DFT results

formula	functional	result
a Σ5(310) grain boundary in Cu with S in hole 2	r2SCAN meta-GGA	segregation energy per defect -0.97 eV; boundary energy 0.199 J/m²; excess volume 1.04 Å; specific resistance 0.8918 fΩ m²
Σ = 3 (111) boundary in molybdenum with S_Mo at the site of small free volume	PET-MAD (a learned potential)	segregation energy per defect -2.35 eV; boundary energy -0.385 J/m²; excess volume 0.886 Å